Task: estimate the PBEsol on HSE06 geometries result for Sn on Hf's site next to W on Hf's site in monoclinic HfO2 in P21/c (charge +1, spin 1/2, about C1 symmetry, nucleus: O with 1 W at 1.93 Å and 2 Hf at 2.17 Å, 1.93 Å from the atom with the most spin).
Answer: ¹⁷O isotropic hyperfine coupling constant 3.44 MHz, ¹⁷O anisotropic HFCC A_aniso (A∥ = A_iso + 2A_aniso) -5.82 MHz and atomic spin population (Voronoi partitioning) 0.039 electrons